At the r²SCAN+U level, Rb3V5O14 (P31m) shows a D_calc of 3.50 g/cm^3 and a decomposition energy ΔEd (compound minus competing phases) of -15 meV/atom.
At the r2SCAN meta-GGA level, Co3Sn2Ge (P6/mmm) shows a D_calc of 8.29 g/cm^3, a decomposition energy ΔEd (compound minus competing phases) of 121 meV/atom, a cohesive energy (E_coh) of 4.01 eV per atom and a DOS at the Fermi level of 0.46 per eV per atom.
According to r²SCAN+U+rVV10, monoclinic CrCl3 has a D_calc of 2.95 g/cm^3 and a decomposition energy ΔEd (compound minus competing phases) of -293 meV/atom. Measurements on CrCl3 (hexagonal) find a density of 2.87 g/cm³ (298 K).
At the r²SCAN+rVV10 level, Mo3RbO9 (C2/m) shows a mean atomic volume of 14 Å^3/atom.
According to r2SCAN meta-GGA, EuNb2VN4 (P-3m1) has a net spin moment of 1.0 μB per atom.
According to DFT (PBEsol), Sn3CdAu (R-3m) has a mean atomic volume of 29 Å^3/atom.
At the r2SCAN meta-GGA level, RbCsCl2 (R-3m) shows a net spin moment of 0.0 μB per atom.
According to r²SCAN+D4, SbS24I3 (R3m) has an E_form of -0.1 eV per atom.